tetragonal LaAlSi [I4_1md, tetragonal], neutral La antisite on the Al site, 30-atom cell, from the pure elements | r2SCAN | formation energy E_f: 2.51 eV
orthorhombic NiSi [Pmmn, orthorhombic], neutral Si antisite on the Ni site, 32-atom cell, Ni-rich | MACE-MPA-0 (machine-learned potential) (remark: doubtful: it relaxed to a cell whose proportions differ from the given one's by over 8%) | formation energy E_f: 3.38 eV
monoclinic Ga4AlAs5 [Cm, monoclinic], neutral As-site vacancy (site 5 of 5), 30-atom cell, from the pure elements | AM05 (remark: doubtful: it includes the strain energy of another functional's geometry) | formation energy E_f: 3.66 eV
CuAl2-type Zr2Fe, neutral Fe self-interstitial, 24-atom cell, Fe-rich | PBEsol | formation energy E_f: 0.73 eV
NbWSe4 [P-6m2], neutral Se vacancy (next to 3 Nb), 24-atom cell, from the pure elements | r2SCAN+D3(BJ) | formation energy E_f: 2.49 eV
NiAl [R-3m], neutral H interstitial, under +1.6% of biaxial strain in the (0001) plane ({111} on the underlying cubic axes), 32-atom cell, Al-rich | MACE-MPA-0 (machine-learned potential) | formation energy E_f: 0.21 eV
rhombohedral Mg2SnGeO6 [R3, rhombohedral], neutral Ge-site vacancy, 40-atom cell, from the pure elements | PBE | formation energy E_f: 10.80 eV
willemite-II Si3N4, neutral N-site vacancy, 28-atom cell, N-rich | PET-OMat-S (machine-learned potential) | formation energy E_f: 4.53 eV
monoclinic GeSiO4 [P2_1/c, monoclinic], neutral Ge-site vacancy, 36-atom cell, from the pure elements | PET-OMat-S (machine-learned potential) | formation energy E_f: 10.62 eV
hexagonal PbS [P6_3mc, hexagonal], neutral S-site vacancy, 36-atom cell, Pb-rich | SCAN (remark: doubtful: it includes the strain energy of another functional's geometry) | formation energy E_f: 0.97 eV
CaMgGe2Si2 [R3m], neutral Ge-on-Si antisite (site 1 of 2), 24-atom cell, from the pure elements | r2SCAN | formation energy E_f: -0.15 eV
orthorhombic TaMoN2 [Pmm2, orthorhombic], neutral Ta antisite on the Mo site, 32-atom cell, from the pure elements | revTPSS (remark: doubtful: it includes the strain energy of another functional's geometry) | formation energy E_f: -1.68 eV
cubic Rh [Fm-3m, cubic], neutral Rh self-interstitial, 27-atom cell, from the pure elements | PBEsol | formation energy E_f: 8.46 eV
FeSi-type AuBe, neutral B interstitial, 32-atom cell, Be-rich | PET-MAD-S 1.6 (machine-learned potential) | formation energy E_f: 1.96 eV
KMo2AgC2 [P-6m2], neutral C vacancy, 24-atom cell, from the pure elements | PBE | formation energy E_f: 0.94 eV
BiSbTe3, neutral Bi antisite on the Te site (next to 3 Bi and 3 Sb) in a sheet, 20-atom cell, from the pure elements | SCAN (remark: doubtful: it includes the strain energy of another functional's geometry) | formation energy E_f: 1.25 eV
Rb2SnBr3Cl3 [Fmm2], neutral Cl interstitial, 36-atom cell, from the pure elements | r2SCAN | formation energy E_f: 1.90 eV
monoclinic SrTiGeO5 [P2_1/c, monoclinic], neutral Sr-site vacancy, 32-atom cell, from the pure elements | PBEsol (remark: doubtful) | formation energy E_f: 9.98 eV
rhombohedral Ti5C2N3 [R-3m, rhombohedral], neutral Ti-site vacancy (site 2 of 3), 40-atom cell, from the pure elements | MACE-MPA-0 (machine-learned potential) | formation energy E_f: 4.42 eV
cubic BAs [F-43m], neutral As-on-B antisite, 54-atom cell, B-rich | optB88-vdW (remark: doubtful: it includes the strain energy of another functional's geometry) | formation energy E_f: 4.49 eV
rhombohedral InAl3As4 [R3m, rhombohedral], neutral In-site vacancy, 32-atom cell, from the pure elements | PBE (remark: doubtful) | formation energy E_f: 2.74 eV
trigonal CdHg3Zn2Te6 [P3m1, trigonal], neutral Te-site vacancy (site 6 of 6), 36-atom cell, from the pure elements | PBEsol | formation energy E_f: 1.23 eV
monoclinic Cd3S2Se [Cm, monoclinic], neutral Se-site vacancy (site 2 of 2), 36-atom cell, from the pure elements | PBEsol | formation energy E_f: 2.50 eV
tetragonal AlGaN2 [P-4m2, tetragonal], neutral Ga-site vacancy, 32-atom cell, from the pure elements | MACE-MPA-0 (machine-learned potential) (remark: doubtful: the cell, or its vacuum, may be too small for this result) | formation energy E_f: 6.23 eV
monoclinic SnSi4C3Ge2 [Cm, monoclinic], neutral Sn antisite on the Si site (site 3 of 4), 30-atom cell, from the pure elements | PET-OMat-S (machine-learned potential) | formation energy E_f: 0.09 eV
hexagonal Hf2S [P6_3/mmc, hexagonal], neutral S-site vacancy, 24-atom cell, Hf-rich | MACE-MPA-0 (machine-learned potential) | formation energy E_f: 0.98 eV
rhombohedral Na2Ti3Cl8 [R3m, rhombohedral], neutral Na-site vacancy (site 1 of 2), 26-atom cell, from the pure elements | SevenNet-l3i5 (machine-learned potential) | formation energy E_f: 1.04 eV
triclinic Ba3SrMo4O16 [P1, triclinic], neutral O-site vacancy (site 2 of 16), 24-atom cell, from the pure elements | PBE (remark: doubtful: it includes the strain energy of another functional's geometry) | formation energy E_f: 5.08 eV
trigonal Si3GeSn2 [P3m1, trigonal], neutral Si antisite on the Sn site (next to 3 Ge and 1 Si), 24-atom cell, from the pure elements | PBEsol | formation energy E_f: -0.14 eV
SiGe [Pmma], neutral Si interstitial, 32-atom cell, Si-rich | MACE-MPA-0 (machine-learned potential) | formation energy E_f: 2.79 eV
monoclinic TaNbP2 [Cm, monoclinic], neutral P-site vacancy (site 2 of 6), 36-atom cell, from the pure elements | r2SCAN+rVV10 (remark: doubtful: it includes the strain energy of another functional's geometry) | formation energy E_f: 4.64 eV
BeMgO2 [P3m1], neutral O vacancy (next to 3 Be and 1 Mg), 36-atom cell, from the pure elements | r2SCAN (remark: doubtful: it includes the strain energy of another functional's geometry) | formation energy E_f: 6.81 eV